First-principles data

We ran hybrid DFT (HSE06) on a complex of In incorporated on the Sn sublattice and an interstitial H atom (In_Sn–H_i) in rutile SnO2 (charge +1, spin 1/2, about C1 symmetry, nucleus: Sn with 6 O at 2.01 to 2.18 Å, 2.18 Å from the atom with the most spin) (remark: the isotropic part lacks core polarization) and found that its A(¹¹⁹Sn) principal value (smallest in magnitude) is 98.2 MHz, its intermediate-magnitude principal value of the ¹¹⁹Sn hyperfine tensor is 105 MHz and its A(¹¹⁹Sn) principal value (largest in magnitude) is 118 MHz.